Computed values

crystal, case, method, remark, "log10 of the site-normalized backward rate constant in s⁻¹ at unit coverages, 300 °C"
"SiH2I2* → SiH2I* + I* on Mo3Si(110), Si-terminated, 3.0 CO nm⁻² precoverage", 1.35 nm² of surface per periodic cell, harmonic transition-state theory on optB88-vdW//rev-vdW-DF2, the same calculation in rev-vdW-DF2 missed its lab check on clean surfaces' barriers; an adsorbed state may be short-lived, 6.6
"H2_ads → 2 H_ads on Ir(211) (preadsorbed Cp, 2.2 nm⁻²)", 1.82 nm² of surface per periodic cell, harmonic transition-state theory on r2SCAN+rVV10//rev-vdW-DF2, the same calculation in rev-vdW-DF2 missed its lab check on clean surfaces' barriers; the saddle is mainly another motion than the bond's breaking, 2.0
reaction Pt(CH2)(CH3)(cod)* → Pt(CH3)(cod)* + CH2* on Pt(111), "cod: 1,5-cyclooctadiene", harmonic transition-state theory on r2SCAN+rVV10//rev-vdW-DF2, the same calculation in rev-vdW-DF2 missed its lab check on barriers, 5.4
decomposition of surface-bound SiH2I2 to surface-bound SiH2I and iodine adatom on Mo(110), -, harmonic transition-state theory on RPBE//rev-vdW-DF2, "it probably has a faster way to split; no saddle, as the path falls straight to the products; a reactant or product has no intact minimum; further bonds break past the saddle", -13.5